F-terminated m-HfO2(-111) (18.3 F nm⁻²), reaction Hf* + 4 F* + 2 pyridine(g) → Hf vacancy + HfF4(py)2(g) (py = pyridine) at a top Hf atom (originally bonded to already come out onto the surface, 6.3 Å from its site, and has 6 F), in a rebuilt form of the surface, 1.31 nm² cell
functional: r2SCAN+rVV10
remark: not checked against measurements; the surface has many rebuilt forms, and lower ones may exist; the surface is metastable, as it has a lower form
ΔE_overall per atom removed: 0.57 eV

bulk solid Ga2O3 (C2/m), etch reaction 1/2 Ga2O3(s) + 3 HCl(g) + CO(g) → GaCl3(CO)(g) + 1.5 H2O(g)
functional: r2SCAN+rVV10
ΔE_overall per atom removed: -0.35 eV